Simulation summary

1. CaAuAs in P-6m2, hexagonal, (11-20) surface plane, 15.2 Å thick layer: BEEF-vdW electronic DOS in a window of about ±0.2 eV centered on the Fermi energy 0.264 states/eV per atom
2. La₂AuZnSi₂ in P-6m2, hexagonal: DFT (r2SCAN) a-axis lattice constant 4.278 Å, unit cell dimension c 8.771 Å, theoretical density 7.122 g/cm³, average nearest-neighbour interatomic distance 2.739 Å, minimum interatomic distance 2.470 Å
3. FeCo2F6 in P-31m, Al substituting for Co, 1 in 6: hybrid DFT (HSE06) (remark: doubtful: it relaxed to a cell whose proportions differ from the given one's by over 8%) electronic DOS in a window of about ±0.4 eV centered on the Fermi energy 0.154 states/eV per atom, spin polarisation of the electronic states near the Fermi level -99.91 %, total spin magnetic moment of the cell 2 μB, highest spin magnetic moment among all atomic sites 3.595 μB
4. trigonal lithium hexafluorozirconate, (10-11) surface plane, 12.6 Å thick layer: DFT (LDA) (remark: doubtful: it includes the strain energy of another functional's geometry) surface energy σ 0.61 J/m2